Computed values

r²SCAN+D3(BJ)-ATM run on YSc2F9 (space group P-3m1, no. 164) (remark: doubtful: it includes the strain energy of another functional's geometry) finished: enthalpy of mixing ΔH_mix from the Pm-3m end members ScF3 and YF3 = 0.099 meV per atom